Calculated properties

When LiBeF3 in Cc is calculated with HSE, the computed energy gap is 9.95 eV.
We ran HSE on SnTe3Tl4 in I4/mcm, tetragonal and found that its computed energy gap is 0.23 eV.
We ran HSE on NaMoNF4 in Cc and found that its computed energy gap is 4.03 eV.
When BaH6IrRb in P4/nmm, tetragonal is calculated with HSE, the computed energy gap is 4.25 eV.
When α-yttrium fluorosulfide in P4/nmm, tetragonal is calculated with HSE, the computed energy gap is 2.23 eV.
When PdPt2S6 in P-3m1, trigonal is calculated with r2SCAN+rVV10, the computed energy gap is 0.35 eV.
When BrNbSe in P63mc, hexagonal is calculated with HSE, the computed energy gap is 1.25 eV.
When HfKS2 in R-3m, rhombohedral is calculated with r2SCAN+rVV10, the computed energy gap is 0.00 eV.
When B2C2Tm in P4/mbm, tetragonal is calculated with r²SCAN (remark: 4f levels left out), the computed energy gap is 0.00 eV.
When KCu8Se8 in P-3m1 is calculated with r2SCAN+rVV10, the computed energy gap is 0.00 eV.
We ran HSE on As3NaO12Ti2 in R-3c, rhombohedral and found that its computed energy gap is 4.33 eV.
When AgH2Pd in R-3m, rhombohedral is calculated with r²SCAN, the computed energy gap is 0.00 eV.
When BaBiCl in I4/mmm is calculated with r2SCAN+rVV10, the computed energy gap is 0.00 eV.
We ran HSE on AlAsSeZn in R3m, rhombohedral and found that its computed energy gap is 2.36 eV.
We ran r²SCAN on Li4MnO8V in F-43m, cubic and found that its computed energy gap is 1.03 eV.
When NiScSi3 in Cmmm, orthorhombic is calculated with r²SCAN, the computed energy gap is 0.00 eV.
When Cl6CoCs3 in Fm-3m, cubic is calculated with HSE, the computed energy gap is 3.70 eV.
When BaBr3Li in Ama2, orthorhombic is calculated with HSE, the computed energy gap is 5.18 eV.
Measurements on BiO(IO3) (Pca21) find an optical gap of 3.13 eV (orthorhombic, powder, 298 K, indirect, UV-vis diffuse reflectance). We ran r2SCAN+D4 on bismuth oxyiodate (BiO(IO3)) in Pca21, orthorhombic and found that its computed energy gap is 2.85 eV.
We ran r²SCAN on Al5CoLi in P4/mmm, tetragonal and found that its computed energy gap is 0.00 eV.
When Ca3SnS4 in Pmmm is calculated with HSE, the computed energy gap is 1.83 eV.
When BeLi2S4Si in P-42m, tetragonal is calculated with r²SCAN, the computed energy gap is 2.67 eV.
We ran an optimally tuned hybrid with spin-orbit coupling on BiGaO3 in R3c and found that its computed energy gap is 4.32 eV.
When BiLiO2 in P2/c, monoclinic is calculated with HSE, the computed energy gap is 3.39 eV.
When NaScSe2 in P3m1 is calculated with HSE, the computed energy gap is 2.50 eV.
We ran HSE on NaNdO2 in I41/amd, tetragonal (remark: 4f levels left out) and found that its computed energy gap is 4.92 eV.
We ran HSE on ClF2NO2 in P2/m, monoclinic and found that its computed energy gap is 3.55 eV.
When ThIn in Pbcm is calculated with r²SCAN, the computed energy gap is 0.00 eV.
When KH2AsO4 in Fdd2 is calculated with GW (G0W0@r2SCAN), the computed energy gap is 7.73 eV.
We ran r²SCAN on chromium phosphide (CrP) in P-6m2, hexagonal and found that its computed energy gap is 0.00 eV.
When Zn2SiS4 in I-4 is calculated with HSE, the computed energy gap is 3.80 eV.
We ran HSE06+D3 on F2HKZn in P4/mmm, tetragonal and found that its computed energy gap is 3.47 eV.